Simulation summary

PET-OMat-S (machine-learned potential) gives Co4TiSc [F-43m] a polycrystalline P-wave velocity of 5.436 km s⁻¹, a polycrystalline shear wave velocity of 3.006 km s⁻¹ and a Debye temperature from elastic constants of 425.4 K. PBEsol predicts that Ru4Ni2AlGa5 [I4mm] has a polycrystalline P-wave velocity of 5.867 km s⁻¹, a polycrystalline shear wave velocity of 3.132 km s⁻¹ and a Debye temperature from elastic constants of 444.4 K. PET-OMat-S (machine-learned potential) gives In4AlGa2P7 [Imm2] a polycrystalline P-wave velocity of 5.259 km s⁻¹, a polycrystalline shear wave velocity of 2.993 km s⁻¹ and a Debye temperature from elastic constants of 344.1 K. PET-MAD-S 1.6 (machine-learned potential) gives AgSc5S8 [F-43m] a polycrystalline P-wave velocity of 5.672 km s⁻¹, a polycrystalline shear wave velocity of 2.638 km s⁻¹ and a Debye temperature from elastic constants of 315.2 K. PBEsol predicts that TiZr2VN4 [Cmmm] has a polycrystalline P-wave velocity of 8.643 km s⁻¹, a polycrystalline shear wave velocity of 5.081 km s⁻¹ and a Debye temperature from elastic constants of 764.4 K. r2SCAN predicts that TiN [P63/mmc] has a polycrystalline P-wave velocity of 9.079 km s⁻¹, a polycrystalline shear wave velocity of 4.796 km s⁻¹ and a Debye temperature from elastic constants of 713.8 K. Measurements on TiN (Fm-3m) find a longitudinal speed of sound of 9.4 km/s (Brillouin scattering) and a transverse speed of sound of 5.72 km/s (Brillouin scattering). Measurements on TiN (rock-salt (B1), Fm-3m) find a Debye temperature of 636 K. PET-OMat-S (machine-learned potential) gives RuTaLiSi [F-43m] a polycrystalline P-wave velocity of 5.783 km s⁻¹, a polycrystalline shear wave velocity of 3.250 km s⁻¹ and a Debye temperature from elastic constants of 449.1 K. PBEsol gives Zn2Ca2SiGe [C2/m] a polycrystalline P-wave velocity of 5.275 km s⁻¹, a polycrystalline shear wave velocity of 3.257 km s⁻¹ and a Debye temperature from elastic constants of 389.9 K.